Simulation summary

A self-trapped hole in ScSe2 [C2/m] was studied in r2SCAN (remark: no self-trapped carrier was found), where its stabilisation energy of the self-trapped state equals 0.00 eV. Within HSE06, Al on Ge's site in CdGeAsP [I212121] is found to have a (0/1-) thermodynamic transition level above the valence band edge of 0.02 eV and a (0/1-) thermodynamic transition level below the conduction band edge of 1.03 eV. Within HSE06, the (011̄8) ZnCdTe₂ surface [R3m] (terminated by CdZnTe over Te, from the bulk band edges) is found to have an electron affinity of 3.81 eV. Within HSE06, a sulfur interstitial in Cd₄MgS₅ [I4̄] is found to have a (2+/1+) thermodynamic transition level above the valence band edge of 0.51 eV, a (2+/1+) thermodynamic transition level below the conduction band edge of 2.08 eV, a (1+/0) thermodynamic transition level above the valence band edge of 0.54 eV and a (1+/0) thermodynamic transition level below the conduction band edge of 2.05 eV.